formula, system, method, remark, result
Ru(0001) covered by a quarter monolayer of hcp-hollow O in a (2×2) structure, "band of the W-F stretch of F bonded to W (one mode per cell) at the reacting site after the step WF6 → WF5* + F*, 1.0 nm² cell", r2SCAN+rVV10, the product may have lower forms, mean length of the stretching bonds 1.873 Å; Cartesian force constant between the bond's two atoms (along the bond) 23.6 eV/Å²
pristine Mo(110) slab, "band of the symmetric Mo-O stretch of O bonded to three Mo (one mode per cell) at the reacting site after the step OMe* → O* + CH3* (earlier: OMe is adsorbed alone), 1.1 nm² cell", r2SCAN+rVV10, the product may have lower forms, mean length of the stretching bonds 2.055 Å; Cartesian force constant between the bond's two atoms (along the bond) 7.9 eV/Å²
α-cristobalite SiO2(101) with 4.9 single silanols per nm², "band of the antisymmetric Si-O stretch of O bonded to two Si (one mode per cell) at the reacting site after the step Si-O-H* + HfCl4 → Si-O-HfCl3* + HCl (earlier: SiCl4 binds at O-H and loses Cl as HCl, then H2O replaces the grafted group's Cl with OH, releasing HCl (three times)), 1.6 nm² cell", PBEsol, the product may have lower forms, mean length of the stretching bonds 1.614 Å
β-Si₃N₄(0001) with 6.0 OH/nm² and 6.0 NH/nm², "band of the Si-O stretch of OH bonded to Si (4 modes per cell) at the reacting site before the step O-H* + Hf(NMe2)4 → O-Hf(NMe2)3* + HNMe2, 1.5 nm² cell", rev-vdW-DF2, -, mean length of the stretching bonds 1.646 Å
otherwise H-covered Si(110), "band of the Ge-H stretch of GeH bonded to Ge and two Si (one mode per cell) at the reacting site before the step Br* + H* → HBr(g) (at two bonded surface atoms (Ge-Br and Ge-H)), 1.3 nm² cell", r2SCAN+rVV10, -, mean length of the stretching bonds 1.538 Å; Cartesian force constant between the bond's two atoms (along the bond) 15.1 eV/Å²
"hydroxylated α-Al2O3(0001), with 15.3 bridging OH per nm²", "band of the antisymmetric Al-O stretch of O bonded to two Al and Hf (mixed with the skeletal bend at Al bonded to six O; antisymmetric Al-O stretch of OH bonded to two Al; one mode per cell) at the reacting site after the step O-H* + Hf(OMe)4 → O-Hf(OMe)3* + MeOH, 1.4 nm² cell", PBEsol, the product may have lower forms, mean length of the stretching bonds 1.839 Å
pristine W(110) slab, "band of the Mo-O stretch of O bonded to Mo and W (mixed with the W-O stretch of O bonded to Mo and W; one mode per cell) at the reacting site before the step MoO2Cl* → MoO2* + Cl* (earlier: MoO2Cl2 dissociates at its bond to Cl), 1.1 nm² cell", r2SCAN+rVV10, "other bonds also changed, which the equation doesn't show", mean length of the stretching bonds 1.877 Å; Cartesian force constant between the bond's two atoms (along the bond) 14.8 eV/Å²; share of the named motion in the band 62 %
amorphous InGaZnO4 with 6.9 OH per nm², "band of the Hf-O stretch of OH bonded to Hf and In (one mode per cell) at the reacting site before the step O-HfCl3* + H2O → O-HfCl2(OH)* + HCl (earlier: HfCl4 binds at O-H and loses Cl as HCl), 1.2 nm² cell", r2SCAN+rVV10, "one small patch, and a learned potential made the glass; other bonds also changed, which the equation doesn't show", mean length of the stretching bonds 2.002 Å; Cartesian force constant between the bond's two atoms (along the bond) 13.4 eV/Å²
bare monoclinic HfO2(-111), "band of the antisymmetric Hf-O stretch of O bonded to three Hf and Mo (mixed with the Hf-F stretch of F bonded to Hf and Mo; one mode per cell) at the reacting site after the step MoF6 → MoF5* + F*, 1.3 nm² cell", PBEsol, "other bonds also changed, which the equation doesn't show; the product may have lower forms", mean length of the stretching bonds 2.264 Å
"TiN(111) capped by a complete O layer occupying the sites the next N layer would take, one O in three bearing H", "band of the Mo-O stretch of O bonded to Mo and three Ti (mixed with the symmetric Ti-O stretch of O bonded to Mo and three Ti; one mode per cell) at the reacting site after the step O-H* + MoO2Cl2 → O-MoO2Cl* + HCl, 0.9 nm² cell", PBEsol, an idealized termination; the product may have lower forms, mean length of the stretching bonds 1.900 Å
pristine Rh(111) slab, "band of the symmetric Rh-C stretch of CH3 bonded to two Rh (one mode per cell) at the reacting site before the step Me* + H* → CH4 (earlier: CH4 dissociates at a bond to H), 1.0 nm² cell", r2SCAN+rVV10, -, mean length of the stretching bonds 2.142 Å; Cartesian force constant between the bond's two atoms (along the bond) 4.9 eV/Å²
bare Al(111), "band of the Al-Si stretch of Si bonded to Al and three C (mixed with the motion of the slab's own bonds; one mode per cell) at the reacting site after the step SiMe3(NMe2) → SiMe3* + NMe2*, 1.1 nm² cell", PBEsol, the product may have lower forms, mean length of the stretching bonds 2.541 Å
GaN(10-10) fully covered with Ga–NH₂ and N–H groups (one adsorbate per top-layer Ga or N), "band of the Ga-N stretch of NH2 bonded to Ga (2 modes per cell) at the reacting site after the step N-H* + HfCl4 → N-HfCl3* + HCl, 1.0 nm² cell", PBEsol, the product may have lower forms, mean length of the stretching bonds 1.877 Å
4H-SiC(0001) with one Si–H bond at every outermost Si atom, "band of the antisymmetric Hf-N stretch of N bonded to two C and Hf (mixed with the rock of CH3 bonded to N; symmetric N-C stretch of CH3 bonded to N; 2 modes per cell) at the reacting site after the step Si-H* + Hf(NMe2)4 → Si-Hf(NMe2)3* + HNMe2, 1.0 nm² cell", PBEsol, the product may have lower forms, mean length of the stretching bonds 2.016 Å
(111)-oriented diamond with hydrogen termination (one H per topmost C), "band of the symmetric C-H stretch of CH3 bonded to N (6 modes per cell) at the reacting site after the step C-H* + Hf(NMe2)4 → C-Hf(NMe2)3* + HNMe2, 0.9 nm² cell", PBEsol, the product may have lower forms, mean length of the stretching bonds 1.113 Å
"Si₀.₅Ge₀.₅(100) with OH bonded to each dimer's Si and H bonded to its Ge, alternating from side to side along the dimer row", "band of the Hf-O stretch of O bonded to Hf and Si (mixed with the motion of the slab's own bonds; one mode per cell) at the reacting site after the step O-H* + Hf(NMe2)4 → O-Hf(NMe2)3* + HNMe2, 1.2 nm² cell", PBEsol, one random arrangement of the alloy; the product may have lower forms, mean length of the stretching bonds 1.988 Å